DFT results

Compound  Symmetry  System  Method  γ_surf [J/m^2]
Cu₂SrSb₂  P4/nmm  (100) surface plane, 4.5 Å thick film  PBEsol  0.66
C49 titanium disilicide  -  (100) surface plane, 3.5 Å thick film  PBEsol  2.36
VNbAs₄  Cm  (010) surface plane, 5.0 Å thick film  PBE  1.48
AuSbTe₂  R3m  (112̄0) surface plane, 4.1 Å thick film  PBE  0.22